Simulation summary

MnS2 (manganese disulfide), two-dimensional structure
functional: TM
ionisation energy: 5.85 eV

Sr3PbTe4 (P4/mmm, No. 123), (110) face, 13.1 Å thick
functional: vdW-DF2
ionisation energy: 4.94 eV

Mg2SeI2 (P-3m1, No. 164), two-dimensional structure, 2 layers thick
functional: HISS+SOC
ionisation energy: 6.70 eV

CsGaBr4 (cesium tetrabromogallate) (Pnma, No. 62), (100) face, 12.2 Å thick
functional: hybrid DFT (HSE06)
ionisation energy: 7.64 eV

AgBiOSe (P4/nmm, No. 129), (101) face, 11.0 Å thick
functional: DFT (PBEsol)
ionisation energy: 4.92 eV

LaTlSSe (R3m), (11-20) surface, 8.6 Å film
functional: hybrid DFT (HSE06)
ionisation energy: 4.86 eV

InGeS3 (C2/m, No. 12), two-dimensional structure, 1-layer
functional: PBEsol+D3(BJ)
ionisation energy: 5.44 eV

Zn3Se2Te (Cc, No. 9), (010) face, 6.1 Å thick
functional: hybrid DFT (HSE06)
ionisation energy: 6.17 eV

Cs2AgAuTe2 (P-6m2, No. 187), (11-20) face, 7.1 Å thick
functional: DFT (PBEsol)
ionisation energy: 4.18 eV

W2MoSiC4 (P3m1, No. 156), (11-20) face, 4.7 Å thick
functional: DFT (PBEsol)
ionisation energy: 4.62 eV

Y2CI2 (P-3m1, No. 164), two-dimensional structure, 3 layers thick
functional: rVV10
ionisation energy: 5.21 eV

Th2S2SeH2, two-dimensional structure
functional: r2SCAN+D4
ionisation energy: 7.50 eV

MoNCl3 (P-1), sheet, 1 layer
functional: N12
ionisation energy: 7.64 eV

AsP3, sheet
functional: hybrid DFT (HSE06)
remark: doubtful
ionisation energy: 6.32 eV

Rb2Co2NiS4 (Fmmm), (110) surface, 9.8 Å film
functional: DFT (r2SCAN)
ionisation energy: 3.61 eV

K5AuI4 (I4/mmm), (100) surface, 9.8 Å film
functional: HSEsol
ionisation energy: 5.31 eV